First-principles data

| crystal | space group | system | theory | VBM depth below vacuum [eV] |
|---|---|---|---|---|
| PbSn4SeTe4 | I4/mmm | (100) surface, 4.4 Å film | r2SCAN meta-GGA | 4.84 |